* C15 MgZn2 [Fd-3m], neutral Zn-on-Mg antisite, 24-atom cell, Mg-rich: PET-MAD-S 1.6 (machine-learned potential) defect formation energy 0.98 eV
* rhombohedral InGaScAlO6 [R3]: PBE cell volume per atom 11.0 Å³/atom
* monoclinic In2Ga2AlAs3P2 [Cm]: PBEsol+D3(BJ) harmonic mean of the directional hole effective masses 0.123 m0
* monoclinic ordered Mg0.6Zn0.4O [C2/m]: rigid-ion Morse (force field) (remark: without LO-TO splitting) highest optical phonon frequency at Γ 665 cm-1
* rock-salt MgS [Fm-3m], neutral S vacancy, 32-atom cell: HSE06@PBE theoretical largest E_g near the Fermi energy 1.902 eV, theoretical HOMO-LUMO gap 1.902 eV
* orthorhombic KAgAlF5 [Pmmm]: PET-MAD-S 1.6+D3(BJ) (machine-learned potential) formation energy from the elements -3.02 eV atom⁻¹
* rhombohedral KScO2 [R-3m], Rb-on-K substitution, 1 out of 7: LDA theoretical largest E_g near the Fermi energy 3.468 eV, theoretical HOMO-LUMO gap 3.468 eV
* monoclinic Mo2SSe2Te [P2_1/m]: r2SCAN+D3(BJ) harmonic mean of the directional hole effective masses 1.113 m0